First-principles data

[TPSS] ordered Ba0.5Sr0.5BrI in Imma (remark: doubtful: it includes the strain energy of another functional's geometry): formation energy referenced to the P4/nmm phases of BaBrI and SrBrI = 4.574 meV/atom